DFT results

Crystal & Space group & Theory & Volume [Å³/atom] \\
\hline
CaO2 & C2/c & r²SCAN+rVV10 & 12 \\
Na$_{2}$Lu$_{4}$Si$_{8}$PN$_{17}$ & Cm, no. 8 & r2SCAN & 12 \\